Calculated properties

crystal  space group  case  theory  formation energy per atom [eV atom⁻¹]
Sr0.25Y0.75PtSn  Pnma  random alloy  DFT (r2SCAN)  -1.1